Calculated properties

Q: What does vdW-DF-cx give for tetragonal LuTi2Ga4 (space group I4/mmm, no. 139) (ε_[001] = +2.4%, uniaxial)?
A: The calculated energy band gap is 0.00 eV.

Q: What does PBEsol give for TaVMoRu (space group P4mm) (+1.5% biaxial strain in the (100) plane)?
A: The min. optical phonon freq. at Γ (imag. as negative) is 116.3 cm^-1.

Task: estimate the HSE06 result for rhombohedral In2Al5Sb7 (space group R3m, no. 160).
Answer: electron effective mass 0.18 m_0

Q: What does HISS+SOC give for rhombohedral RbScIn2I6 (space group R3, no. 146) (at the lattice parameters of RbYIn2I6)?
A: The calculated energy band gap is 3.06 eV.

Task: estimate the r2SCAN result for ZrMo2C2 (space group Immm).
Answer: intrinsic resistivity at 300 K 32.0 μΩ·cm

Q: What does r2SCAN give for trigonal Mg2Hg2Se3Te (space group P3m1, no. 156) ((0001) in-plane biaxial strain of +2%)?
A: The strain along the (0001) plane normal is -1.640 %.

Q: What does r2SCAN give for tetragonal PbNbNO2 (space group I4cm, no. 108)?
A: The unit-cell edge length a is 5.524 Å, the cell length c is 9.221 Å, the density ρ is 8.170 g/cm3, the ⟨d_NN⟩ is 2.029 Å and the average distance d_avg from Pb to the 10 nearest atoms is 2.846 Å.

Q: What does HSE06 give for orthorhombic Zn3Se2Te (space group Imm2, no. 44)?
A: The calculated energy band gap is 1.98 eV.

Q: What does PBEsol give for orthorhombic Ba2Sr2SbBr5 (space group Immm, no. 71)?
A: The electron effective mass is 0.40 m_0.

Task: estimate the GW (G0W0@r2SCAN) result for Ag2GeTe2Se (space group Cmc21).
Answer: calculated energy band gap 0.52 eV

Task: estimate the r2SCAN result for tetragonal CrMoPd8 (space group P4/m, no. 83) (remark: not the ground state).
Answer: density of electronic states g(E) within roughly 0.2 eV on either side of the Fermi level 0.795 states/eV per atom, spin polarization P close to the Fermi level 16.30 % and largest single-site spin moment (m_max) 3.462 μ_B

Q: What does HSE06 give for tetragonal SrAg2PbS4 (space group I-42m, no. 121)?
A: The calculated energy band gap is 0.00 eV.